Computed values

| Compound | Symmetry | Case | Method | Remark | Work function [eV] |
|---|---|---|---|---|---|
| FeF₂ | P4₂/mnm, No. 136 | (001) facet, 7.1 Å film | DFT (PBEsol) | not the ground state | 4.15 |
| Pt2GeSi | Pmma | (100) surface, 7.5 Å film | revPBE | - | 4.80 |